Compound & Symmetry & System & Theory & Remark & Directionally averaged hole effective mass (harmonic mean) [m₀] \\
\hline
C6H4BBrO2 & C2/c & -2.25% isotropic strain within the (001) plane & rVV10 & doubtful & 3.002 \\
magnesium hexafluorostannate & P312 & - & MGGAC & doubtful & 5.772 \\
As4BaO16SrZr2 & C2/m & strained +3.6% in shear between [010] and [001] & DFT (r2SCAN) & doubtful & 4.163 \\
HfO8Zr3 & C2/m & using the HfTi3O8 cell parameters & AM05 & doubtful: a control may not isolate what it is meant to, or may not be quite as described & 1.605 \\
C14H12O8S4 & P-1 & +1% uniaxial strain along [001], other dimensions held & r2SCAN+D3(BJ) & - & 2.207 \\
C10H24Cu2N4O8 & P-1 & under 2 GPa pressure & HSE06+D3(BJ) & not the ground state; doubtful & 2.227 \\
AlO6SbZn2 & R3 & - & TASK & - & 2.562 \\
ilmenite-type zinc metastannate & R-3 & ε_[0001] = -1%, uniaxial & TASK & - & 3.053 \\
ZnBi2Se4 & R3m & - & rev-vdW-DF2 & - & 0.784 \\
Cd4GeO8Si & P2/m & +2.4% (010) biaxial strain, out-of-plane dimension fixed & hybrid DFT (HSE06) & doubtful: two programs disagree under PBEsol & 2.041 \\
C14H10As4 & P-1 & - & rVV10 & - & 0.832 \\
Ag2CdGa2S8Zn3 & P1 & - & DFT (PBEsol) & - & 0.435 \\
AlAs3BGa & Cm & - & AK13 & - & 0.234 \\
BaI6K2Sn & R3 & - & DFT (r2SCAN) & doubtful & 1.613 \\
LuAgMo2O8 & P-3m1 & at 20 GPa & DFT (r2SCAN) & - & 2.645 \\
CdHg2MgSe4 & Pmm2 & - & SCAN+rVV10 & - & 0.149 \\